Q: What does r2SCAN+rVV10 give for monoclinic La8P4Se3 [C2/m, #12]?
A: The enthalpy of formation is -1.9 eV/atom.

Q: What does HSE06 give for BaSr7Ti8O24 [Pm-3m]?
A: The calculated Eg is 3.3 eV.

Q: What does r²SCAN give for triclinic TeSO5 [P-1, #2]?
A: The bulk modulus is 40 GPa.

Task: estimate the r²SCAN result for the (10-12) trigonal Ge2Te3 surface [P-31m, #162].
Answer: surface energy γ 0.1 J/m2